Computed values

interface between a-Al0.6Zr0.4O1.7 and GaN by r2SCAN with hybrid band edges (remark: a learned potential made the glass; this method failed a lab check: barrier for electrons) → CBM of Al0.6Zr0.4O1.7 relative to GaN 2.249 eV
SiC(110) [F-43m] with a Ti3Ge(110) overlayer by r2SCAN+rVV10 with HSE06 band edges (remark: this method failed a lab check: a barrier's change between two metals on one substrate) → Φ_Bn 0.51 eV, Φ_Bp 1.72 eV
MgAl2Se4(0001) with a Nb5Ge3(211) overlayer by r2SCAN+rVV10 with HSE06 band edges (remark: this method failed a lab check: a barrier's change between two metals on one substrate) → Φ_Bn 0.23 eV, Φ_Bp 1.73 eV
AlAs(100) with a MnAl(001) overlayer by r2SCAN+rVV10 with HSE06 band edges (remark: this method failed a lab check: a barrier's change between two metals on one substrate) → Φ_Bn 1.08 eV, Φ_Bp 0.90 eV
interface between a-Hf0.6P0.4O2.2 and Si by r2SCAN with hybrid band edges (remark: a learned potential made the glass; this method failed its lab check) → CBM of Hf0.6P0.4O2.2 relative to Si 2.097 eV, VBM of Si relative to Hf0.6P0.4O2.2 4.358 eV
CaF2(111) with a Tm(10-11) overlayer by r2SCAN+rVV10 with HSE06 band edges (remark: this method failed a lab check: a barrier's change between two metals on one substrate; 4f levels left out) → Φ_Bn 1.73 eV, Φ_Bp 7.77 eV
Ti2AlN/Si(111) metal-semiconductor junction by r2SCAN with HSE06 band edges (remark: this method failed its lab check) → Φ_Bn 0.35 eV, Φ_Bp 0.77 eV
ZrRu/4H-SiC(000-1) metal-semiconductor junction by r2SCAN with HSE06 band edges (remark: this method failed its lab check) → Φ_Bn 1.77 eV, Φ_Bp 1.37 eV